Simulation summary

At the DFT-r2SCAN level, 10H-ZnS shows a mean electron mass of 0.20 electron masses. Experiment gives ZnS (phase not stated) an electron mass of 0.28 m_e (300 K). According to DFT-PBEsol, BaPbZr2O6 in No. 107 (+1.6% (001) biaxial strain, out-of-plane dimension fixed) has a mean electron mass of 0.60 electron masses. According to DFT-r2SCAN, ZnSnO2 in P4mm (remark: doubtful) has a mean electron mass of 0.54 electron masses. According to DFT-PBE, Si2GeO6 in No. 5 (+0.75% (001) biaxial strain) has a mean electron mass of 0.54 electron masses. At the DFT-PBEsol level, Sr2ZrTiO6 in No. 124 shows a mean electron mass of 0.79 electron masses. According to DFT-PBEsol, BaSrZr2O6 in No. 44 has a mean electron mass of 0.67 electron masses. According to DFT-PBEsol, InSi2NbO8 in I-4m2 has a mean electron mass of 1.56 electron masses. According to DFT-PBEsol, GdScO3 in Pnma (+0.8% uniaxial strain along [010]) has a mean electron mass of 3.51 electron masses. According to DFT-PBE, Tl6TaNbO8 in Amm2 has a mean electron mass of 0.60 electron masses. At the DFT-PBE level, MgZnF4 in No. 141 (at p = 7.5 GPa) shows a mean electron mass of 0.47 electron masses. At the GLLB-SC level, Hf3ZrS5Se3 in No. 6 (+4.5% axial strain in the [100] direction) shows a mean electron mass of 0.55 electron masses. According to DFT-PBE, YGaAl4N6 in No. 8 has a mean electron mass of 0.27 electron masses. At the DFT-r2SCAN level, NaScF4 in No. 174 (-1% (11-20) biaxial strain) (remark: doubtful) shows a mean electron mass of 6.88 electron masses. At the DFT-PBE level, HfSi5N8 in No. 6 shows a mean electron mass of 0.91 electron masses. At the DFT-r2SCAN level, Na2CoSnO4 in No. 12 (remark: doubtful) shows a mean electron mass of 0.54 electron masses. According to DFT-PBEsol, Hf2ZrTiO8 in No. 10 (remark: doubtful) has a mean electron mass of 1.49 electron masses. According to PBE+D3(BJ), MoAsBr in R3m has a mean electron mass of 0.46 electron masses. At the DFT (LDA) level, HfZrO4 in No. 7 shows a mean electron mass of 1.90 electron masses. According to DFT-PBEsol, RbCuMnS2 in No. 119 has a mean electron mass of 0.86 electron masses. At the DFT-r2SCAN level, Sc4Al3N7 in No. 166 (+1% (0001) biaxial strain) shows a mean electron mass of 0.38 electron masses. At the SCAN level, high quartz (SiO2) (+1% (10-10) biaxial strain) shows a mean electron mass of 0.52 electron masses. Measurements on SiO2 (amorphous) find an electron mass of 0.5 m_e (film, tunnelling effective mass, thermally grown thin oxide, Fowler-Nordheim tunnelling). At the DFT-r2SCAN level, Pb3STe2 in No. 139 (+1.6% (001) biaxial strain) shows a mean electron mass of 0.21 electron masses. At the DFT-PBE level, bronze-phase TiO2 (-2% axial strain in the [010] direction) (remark: doubtful) shows a mean electron mass of 1.95 electron masses. Measurements on unstrained TiO2 (anatase, I41/amd) find an electron mass of 1 m_e (single crystal). According to DFT (LDA), InGa2Al2P5 in Imm2 (-3.6% biaxial strain in the (010) plane, other dimensions held) has a mean electron mass of 0.35 electron masses. According to PBE+D3, Al2SeS in No. 160 has a mean electron mass of 0.49 electron masses. According to DFT-PBE, NbPO5 in P4/nmm (+2.25% shear strain between [001] and [100]) has a mean electron mass of 1.69 electron masses. According to PBEsol+D3(BJ), Mg4SnZnO6 in No. 10 (at p = 6 GPa) has a mean electron mass of 0.53 electron masses. At the DFT-r2SCAN level, HfVO4 in No. 4 (remark: doubtful: the gap is so narrow that the bands may be inverted) shows a mean electron mass of 4.22 electron masses. At the DFT-PBEsol level, gamma-WO3 (remark: doubtful) shows a mean electron mass of 0.44 electron masses. Experiment gives WO3 (P21/c) an electron mass of 0.9 m_e (298 K, approximate value). According to DFT-PBE, YSc2InN4 in No. 123 has a mean electron mass of 0.24 electron masses. According to PBEsol+D3, In3GaS4 in No. 156 has a mean electron mass of 0.15 electron masses. According to PBE+D3(BJ), MgSn2ZnO4 in P4/nmm (at 3 GPa) has a mean electron mass of 0.58 electron masses.